formula  symmetry  case  functional  conduction-band effective mass [m_0]
NaLiTaVO6  R3, no. 146  -  PBE  2.42
ScInGa2O6  R3  +1% biaxial strain in the (0001) plane  PBE  0.27
ScAl2BN4  P3m1  on the lattice of GaAl2BN4  PBE  0.76
Ga3AlN4  P3m1  +1% biaxial strain in the (10-10) plane  WC  0.20